DFT results

| Crystal | Case | Method | Remark | Result |
|---|---|---|---|---|
| (Sc, V) co-doped monoclinic ZrO<sub>2</sub> (P21/c) with 9.38% Sc and 9.38% V on the cation sites | stress-free, one quasi-random Zr26Sc3V3O64 cell | r²SCAN+rVV10 | - | monoclinic angle β 98.5 degrees; V per cation 34.69 Å3 |
| monoclinic (P21/c) Hf0.5Zr0.5O2 with V on 12.5% of the cation sites and compensating vacancies on 3.12% of the cation sites | stress-free, one quasi-random Zr14Hf13V4O64 cell | r²SCAN+rVV10 | - | monoclinic angle β 98.0 degrees; V per cation 34.40 Å3 |
| (Sc, Nb) co-doped monoclinic Hf<sub>0.5</sub>Zr<sub>0.5</sub>O<sub>2</sub> (P21/c) with 12.5% Sc and 12.5% Nb on the cation sites | stress-free, one quasi-random Hf12Zr12Sc4Nb4O64 cell | r²SCAN+rVV10 | - | monoclinic angle β 99.2 degrees; V per cation 34.12 Å3 |
| monoclinic (P21/c) HfO2 with Sc on 6.25% of the cation sites and W on 3.12% of the cation sites | stress-free, one quasi-random Hf29Sc2WO64 cell | r²SCAN+rVV10 | - | monoclinic angle β 99.3 degrees; V per cation 34.10 Å3 |
| monoclinic (P21/c) ZrO2 with La on 6.25% of the cation sites, Ti on 3.12% of the cation sites and compensating vacancies on 1.56% of the O sites | stress-free, one quasi-random Zr29La2TiO63 cell | r²SCAN+rVV10 | - | monoclinic angle β 98.6 degrees; V per cation 35.60 Å3 |
| m-phase (P21/c) ZrO<sub>2</sub> containing 6.25 at.% Y on a cation basis and compensating V_O on 1.56% of the O sites, with Y successively filling adjacent cation planes parallel to (001) of the polar phase | stress-free, Zr30Y2O63 cell | r²SCAN+rVV10 | - | monoclinic angle β 99.4 degrees; V per cation 35.44 Å3 |
| monoclinic HfO<sub>2</sub> of space group P21/c doped with Sc at a 6.25% cation-site fraction and F at a 3.12% anion-site fraction | stress-free, one quasi-random Hf30Sc2O62F2 cell | r²SCAN+rVV10 | - | monoclinic angle β 99.3 degrees; V per cation 34.28 Å3 |
| (Al, W) co-doped monoclinic Hf<sub>0.5</sub>Zr<sub>0.5</sub>O<sub>2</sub> (P21/c) with 6.25% Al and 3.12% W on the cation sites | stress-free, one quasi-random Zr15Hf14Al2WO64 cell | r²SCAN+rVV10 | - | monoclinic angle β 98.9 degrees; V per cation 34.30 Å3 |
| monoclinic (P21/c) HfO2 with Gd on 6.25% of the cation sites, Ti on 3.12% of the cation sites and compensating vacancies on 1.56% of the O sites | stress-free, one quasi-random Hf29Gd2TiO63 cell | r²SCAN+rVV10 | - | monoclinic angle β 99.2 degrees; V per cation 34.62 Å3 |
| Zn-doped m-ZrO<sub>2</sub> (P21/c), 3.12 cat% Zn, with 1.56% compensating O vacancies | stress-free, one quasi-random Zr31ZnO63 cell | r²SCAN+rVV10 | - | monoclinic angle β 99.3 degrees; V per cation 35.02 Å3 |
| Ca-doped m-HfO<sub>2</sub> (P21/c), 3.12 cat% Ca, with 1.56% compensating O vacancies | stress-free, one quasi-random Hf31CaO63 cell | r²SCAN+rVV10 | - | monoclinic angle β 99.3 degrees; V per cation 34.44 Å3 |
| dual cation-doped m-Hf<sub>0.5</sub>Zr<sub>0.5</sub>O<sub>2</sub> (P21/c) with Al on 6.25% and Ge on 3.12% of cation sites and charge-compensating vacancies on 1.56% of O sites | stress-free, one quasi-random Zr15Hf14Al2GeO63 cell | r²SCAN+rVV10 | - | monoclinic angle β 98.8 degrees; V per cation 34.25 Å3 |
| (La, P) co-doped monoclinic HfO<sub>2</sub> (P21/c) with 9.38% La and 9.38% P on the cation sites | stress-free, one quasi-random Hf26La3P3O64 cell | r²SCAN+rVV10 | - | monoclinic angle β 97.3 degrees; V per cation 35.68 Å3 |
| Ba-doped m-Hf<sub>0.25</sub>Zr<sub>0.75</sub>O<sub>2</sub> (P21/c), 6.25 cat% Ba, with 3.12% compensating O vacancies | stress-free, one quasi-random Zr23Hf7Ba2O62 cell | r²SCAN+rVV10 | - | monoclinic angle β 98.4 degrees; V per cation 35.24 Å3 |
| dual cation-doped m-ZrO<sub>2</sub> (P21/c) with Al on 6.25% and Ce on 3.12% of cation sites and charge-compensating vacancies on 1.56% of O sites | stress-free, one quasi-random Zr29Al2CeO63 cell | r²SCAN+rVV10 | - | monoclinic angle β 99.0 degrees; V per cation 34.80 Å3 |
| Hf<sub>0.25</sub>Zr<sub>0.75</sub>O<sub>2</sub> in the monoclinic P21/c structure with 4.69% O-site vacancies, uncompensated | stress-free, one quasi-random Zr24Hf8O61 cell | r²SCAN+rVV10 | - | monoclinic angle β 98.9 degrees; V per cation 34.63 Å3 |
| (Gd, Nb) co-doped monoclinic HfO<sub>2</sub> (P21/c) with 6.25% Gd and 6.25% Nb on the cation sites | stress-free, one quasi-random Hf28Gd2Nb2O64 cell | r²SCAN+rVV10 | - | monoclinic angle β 99.1 degrees; V per cation 34.53 Å3 |
| La-doped m-HfO<sub>2</sub> (P21/c), 6.25 cat% La, with 1.56% compensating O vacancies | stress-free, one quasi-random Hf30La2O63 cell | r²SCAN+rVV10 | - | monoclinic angle β 98.7 degrees; V per cation 34.78 Å3 |
| monoclinic (P21/c) Hf0.5Zr0.5O2 with Ge on 25% of the cation sites | stress-free, one quasi-random Hf12Zr12Ge8O64 cell | r²SCAN+rVV10 | the monoclinic phase is strongly distorted | monoclinic angle β 96.5 degrees; V per cation 33.40 Å3 |
| monoclinic (P21/c) HfO2 with Lu on 6.25% of the cation sites and Ta on 6.25% of the cation sites | stress-free, one quasi-random Hf28Lu2Ta2O64 cell | r²SCAN+rVV10 | - | monoclinic angle β 99.2 degrees; V per cation 34.29 Å3 |
| monoclinic ZrO<sub>2</sub> of space group P21/c doped with La at a 3.12% cation-site fraction and Cl at a 1.56% anion-site fraction | stress-free, one quasi-random Zr31LaO63Cl cell | r²SCAN+rVV10 | - | monoclinic angle β 98.9 degrees; V per cation 35.49 Å3 |
| dual cation-doped m-HfO<sub>2</sub> (P21/c) with Y on 12.5% and Si on 6.25% of cation sites and charge-compensating vacancies on 3.12% of O sites | stress-free, one quasi-random Hf26Y4Si2O62 cell | r²SCAN+rVV10 | - | monoclinic angle β 100.4 degrees; V per cation 34.85 Å3 |
| (Ba, Ta) co-doped monoclinic ZrO<sub>2</sub> (P21/c) with 3.12% Ba and 6.25% Ta on the cation sites | stress-free, one quasi-random Zr29Ta2BaO64 cell | r²SCAN+rVV10 | - | monoclinic angle β 98.8 degrees; V per cation 35.20 Å3 |
| HfO<sub>2</sub> in the monoclinic P21/c structure, Si content 3.12% of cation sites, uncompensated oxygen-vacancy content 1.56% of oxygen sites | stress-free, one quasi-random Hf31SiO63 cell | r²SCAN+rVV10 | - | monoclinic angle β 99.6 degrees; V per cation 34.36 Å3 |
| Yb-doped m-HfO<sub>2</sub> (P21/c), 12.5 cat% Yb, with 3.12% compensating O vacancies | stress-free, one quasi-random Hf28Yb4O62 cell | r²SCAN+rVV10 | - | monoclinic angle β 99.3 degrees; V per cation 34.92 Å3 |
| monoclinic (P21/c) Hf0.5Zr0.5O2 with Ti on 6.25% of the cation sites | clamped to the polar phase's (001) plane at -1% biaxial strain, in its own lowest orientation, one quasi-random Hf15Zr15Ti2O64 cell | r²SCAN+rVV10 | - | monoclinic angle β 98.3 degrees; V per cation 33.71 Å3; mean in-plane stress (tensile positive) -4.7 GPa |
| (Lu, Ta) co-doped monoclinic HfO<sub>2</sub> (P21/c) with 12.5% Lu and 12.5% Ta on the cation sites | stress-free, one quasi-random Hf24Lu4Ta4O64 cell | r²SCAN+rVV10 | - | monoclinic angle β 99.2 degrees; V per cation 34.31 Å3 |
| monoclinic (P21/c) HfO2 with Ca on 6.25% of the cation sites and compensating vacancies on 3.12% of the O sites | clamped to the polar phase's (001) plane at -2% biaxial strain, in its own lowest orientation, one quasi-random Hf30Ca2O62 cell | r²SCAN+rVV10 | - | monoclinic angle β 97.8 degrees; V per cation 33.60 Å3; mean in-plane stress (tensile positive) -9.6 GPa |
| dual cation-doped m-ZrO<sub>2</sub> (P21/c) with Gd on 3.12% and Ga on 3.12% of cation sites and charge-compensating vacancies on 1.56% of O sites | stress-free, one quasi-random Zr30GdGaO63 cell | r²SCAN+rVV10 | - | monoclinic angle β 99.1 degrees; V per cation 35.17 Å3 |
| La-doped monoclinic ZrO<sub>2</sub> (P21/c) with 6.25% of cation sites doped, charge-compensating O vacancies on 1.56% of O sites and uncompensated O vacancies on a further 3.12% | stress-free, one quasi-random Zr30La2O61 cell | r²SCAN+rVV10 | - | monoclinic angle β 98.2 degrees; V per cation 35.34 Å3 |
| Y-doped m-Hf<sub>0.25</sub>Zr<sub>0.75</sub>O<sub>2</sub> (P21/c), 12.5 cat% Y, with 3.12% compensating O vacancies | stress-free, one quasi-random Zr21Hf7Y4O62 cell | r²SCAN+rVV10 | - | monoclinic angle β 98.9 degrees; V per cation 35.50 Å3 |
| monoclinic (P21/c) Hf0.5Zr0.5O2 with La on 6.25% of the cation sites, Ti on 3.12% of the cation sites and compensating vacancies on 1.56% of the O sites | stress-free, one quasi-random Zr15Hf14La2TiO63 cell | r²SCAN+rVV10 | - | monoclinic angle β 98.6 degrees; V per cation 35.23 Å3 |